{"formula": "gaseous TiCp", "case": "name: (cyclopentadienyl)titanium", "xc": "ωB97M-V//ωB97X-D3(BJ)", "remark": "not checked against measurements; a ground state's spin is unsure", "vertical IP [eV]": 5.48, "adiabatic ionization energy (AIE) [eV]": 5.41, "VEA [eV]": 0.45, "AEA [eV]": 0.54, "VDE (anion) [eV]": 0.56}